Crystal  System  Functional  Remark  Quadrupole coupling C_Q of ¹⁷O [MHz]
low-density non-crystalline InGaZnO₄ (mass density 5.24 g/cm³)  O atom (bonded to 1 Ga and 2 Zn at 1.81 to 1.98 Å), defect-free, quenched sample 6  HSE06 on r²SCAN geometries  such values missed their lab check; a learned potential made the glass  5.57